Calculated properties

[r2SCAN] monoclinic GeMoSiTa2Zr (space group C2): density of electronic states g(E) within roughly 0.4 eV on either side of the Fermi level = 0.644 states/eV per atom, mixing enthalpy with respect to Fmm2 ZrTa2MoSi2 and Fmm2 ZrTa2MoGe2 = 6.123 meV per atom
[HSE06] monoclinic ScOF (space group P21/c), (010) surface, 5.1 Å film: computed bandgap energy = 3.5 eV
[HSE06] orthorhombic magnesium zinc silicide Mg2ZnSi (space group Amm2): computed bandgap energy = 0.0 eV
[PET-OMAD-S+D3(BJ) (machine-learned potential)] InAl5Se5S (space group Cm): volume per atom = 23 A^3/atom